Crystal & Case & Method & Remark & Result \\
\hline
an O vacancy near the interface of amorphous SiO2 on amorphous InGaZnO4 (model 2) & 5.4 Å into the amorphous SiO2 from interface 1, total charge 0, reaction: Si-Si + HF → Si-F + H-Si & r²SCAN+rVV10 + transition-state theory with a kT/h prefactor & one path at one site in one model; not checked against measurements & common logarithm of the forward rate coefficient in s⁻¹, with zero-point correction, at 125 °C -10.3; common logarithm of the forward rate coefficient in s⁻¹, with zero-point correction, at 400 °C -0.6; log10 k$_{r}$ (s⁻¹, ZPE-corrected, T = 125 °C) -22.0; log10 k$_{r}$ (s⁻¹, ZPE-corrected, T = 400 °C) -7.5 \\
lone Ru adatom on the Al-alloyed Cu(100) surface, with Al in 25% of top-layer sites & - & r²SCAN+rVV10 & the added element's arrangement is assumed & nearest-neighbour distance to Al at the preferred adsorption site 2.42 Å; Δz from the clean surface's topmost atom, at the most stable binding site 1.59 Å; Bader partial charge at the energetically preferred site -0.56 e; abs(m$_{s}$) of the adatom from Hirshfeld partitioning, lowest-energy adsorption site 1.96 μB \\
dielectric stack of HfO$_{2}$ on nitrided SiO$_{2}$ on the (001) surface of silicon & model's 10 Si atoms bonded to four O in the amorphous SiO2 on the channel's upper face in a stack & PBEsol on HSE06 geometries & atoms' shifts narrowly missed their lab check; one small model of the interface; the frozen core made Si's shifts 12% too large in test molecules; includes this model's interface dipole & mean initial-state Si 2p binding energy shift relative to the average in the Si interior 1.52 eV; minimum initial-state Si 2p core-level shift relative to the mean line inside the Si 0.98 eV; highest Si 2p binding energy shift in the initial-state approximation, referenced to the average inside the silicon 2.04 eV \\
oxygen adatom on CO-precovered molybdenum (110) (7.1 × 10¹⁴ CO per cm²) & 1.12 nm² cell & RPBE//rev-vdW-DF2 & the same calculation in rev-vdW-DF2 missed its lab check on clean surfaces & formation energy referenced to gas-phase H$_{2}$O and H$_{2}$ -1.08 eV; adsorption energy relative to that on the clean surface (positive = destabilized) 0.33 eV \\
α-cristobalite SiO$_{2}$(101) surface with 4.9 single silanol groups per nm² & O atom (in C6H18N3O3Sn; bonded to O and C; accepting an H bond from O) of the adsorbed product of the step O-Sn(NMe2)3* + O3 → O-Sn(NMe2)2(NMeCH2-OOOH)* (earlier: Sn(NMe2)4 binds at O-H and loses NMe2 as HNMe2), coverage 0.61 per nm² & HSE06 ΔSCF on r²SCAN+rVV10 geometries & not checked against measurements; the product may have lower forms; less sure, as electrons probably drifted into a level that the hole pulls down & O 1s CLS vs. O-bonded O in gas-phase O$_{3}$ -2.30 eV \\
reaction Ru(EtCp)(dmpd)(g) + 2 (CH3)3CNH2(g) → Ru(s) + 10 C2H4(g) + 2 HCN(g) & dmpd: 2,4-dimethylpentadienyl & ωB97M(2) with measured sublimation enthalpies & the same calculation in ωB97M-V missed its lab check & change in enthalpy on reaction, ΔH, at 298 K 10.20 eV \\
gas-phase dissociative electron attachment e⁻ + InH2(NEtMe) → InH2⁻ + NEtMe & - & ωB97M-V//ωB97X-D3(BJ) & not checked against measurements & thermodynamic threshold energy at 0 K 1.31 eV \\
60°-aligned WSe$_{2}$ (bottom)/MoSe$_{2}$ (top) heterobilayer with stacking order AbA-BaB & sites lettered from the bottom, anions in capitals, strained to a common lattice, doped by two symmetric gates, carriers at 300 K, atoms held fixed & r²SCAN+rVV10 & not checked against measurements; rough if the carriers fill a light pocket & Fermi-level offset E$_{F}$ − E$_{v}$ at a p-type sheet carrier concentration of 3×10¹³ cm⁻² -52 meV; Fermi-level offset E$_{F}$ − E$_{v}$ at a p-type sheet carrier concentration of 1×10¹³ cm⁻² -1 meV; Fermi-level offset E$_{F}$ − E$_{v}$ at a p-type sheet carrier concentration of 0.3×10¹³ cm⁻² 38 meV; Fermi energy measured from the conduction band edge at a sheet electron density of 0.3×10¹³ cm⁻² -38 meV; Fermi energy measured from the conduction band edge at a sheet electron density of 1×10¹³ cm⁻² -8 meV; Fermi energy measured from the conduction band edge at a sheet electron density of 3×10¹³ cm⁻² 9 meV \\